First-principles data

DFT-PBE gives Ag3 Ta1 [Pm$\bar{3}$m] ([111] axis strained uniaxially by -1.5%) an a-axis lattice constant of 4.158 Å, a ρ$_{calc}$ of 11.66 g/cm3, a ⟨d$_{NN}$⟩ of 2.920 Å, a minimum first-shell distance around Ag of 2.920 Å, a maximum first-shell bond length around silver of 2.960 Å and a mean lateral strain ε$_{lat}$ of 0.552 %.
PET-OMat-S (machine-learned potential) predicts that K1 Mn1 Sb1 [P4/nmm] has a VRH shear modulus G of 13.06 GPa, an E$_{Hill}$ of 33.05 GPa, a Voigt-Reuss-Hill Poisson ratio ν$_{VRH}$ of 0.266, a polycrystalline longitudinal sound velocity of 3.254 km/s, a transverse wave speed c$_T$ in a polycrystalline solid of 1.838 km/s and a θ$_D$ from elastic constants of 193.9 K.
DFT-PBE gives Pb4Ga [I4/mmm] a mean atomic volume of 29 A^3/atom.
DFT-PBEsol predicts that Nb1 O6 Sr2 Zr1 [P4/mmm] (under an applied pressure of 15 GPa) has an a-axis lattice constant of 3.968 Å, a unit cell dimension c of 7.952 Å, a ρ$_{calc}$ of 6.040 g/cm3, a ⟨d$_{NN}$⟩ of 2.139 Å, a minimum first-shell distance around O of 1.952 Å and a maximum first-shell bond length around oxygen of 2.024 Å.
GW (G₀W₀@PBE) predicts that Al2 As1 Ga2 P3 [Pm] has a calculated lowest direct bandgap of 1.951 eV.
DFT-PBEsol gives HfNb2MoN4 [P2/m] (+2% biaxial strain in the (001) plane) a mean atomic volume of 11 A^3/atom.
DFT-r2SCAN predicts that Nb1 O6 Sr2 Ti1 [P4/mmm] ((001)-plane biaxial strain: +1.5%) has a mean density of states in a window of roughly ±0.2 eV centred on E$_F$ of 0.227 states/eV per atom, a strain energy per atom of 6.898 meV atom⁻¹ and an avg. in-plane stress (+ = tension) of 5.582 GPa.
DFT-PBE gives N3 Sc2 Y1 [C2/m] ((100)-plane biaxial strain: -0.5%) an a-axis lattice constant of 17.11 Å, a cell parameter along the b axis of 3.271 Å, a unit cell dimension c of 5.668 Å, a ρ$_{calc}$ of 4.901 g/cm3, a ⟨d$_{NN}$⟩ of 2.285 Å and a minimum first-shell distance around Sc of 2.268 Å.
DFT-PBE predicts that Mg4 S1 Te3 [P$\bar{4}$m2] (+1.5% biaxial strain in (001), no Poisson relaxation) has a ⟨d$_{NN}$⟩ of 2.726 Å, a minimum first-shell distance around S of 2.566 Å and a maximum first-shell bond length around sulfur of 2.566 Å.
DFT-r2SCAN gives H2 Li1 Mg1 [P4/mmm] (remark: doubtful) a unit cell dimension c of 3.416 Å.
DFT-PBEsol gives O8 Sn1 Ti3 [Immm] an enthalpy of formation of -2.7 eV/atom.
PBE+U predicts that Lu2 Mn2 O7 Sr1 [C2/m] has a mean atomic volume of 12 A^3/atom.
DFT-PBE gives Ge [P43212] (+1.2% uniaxial strain along [110]) a strain energy per atom of 0.913 meV atom⁻¹ and an axial stress under uniaxial loading (tensile positive) of 1.140 GPa.
DFT (LDA) predicts that magnesium germanium nitride (MgGeN$_2$) [P3m1] has a mean atomic volume of 12 A^3/atom.
MACE-MPA-0+D3(BJ) (machine-learned potential) predicts that As2 Bi2 Ga1 In3 [P$\bar{4}$m2] has a lowest optical phonon frequency at Γ (imaginary shown as negative) of 34.51 cm^-1.
DFT-PBEsol predicts that Co2PBi [P-6m2] (remark: doubtful) has a unit cell dimension c of 6.491 Å and an average of the 6 shortest interatomic distances from the Bi site of 2.781 Å.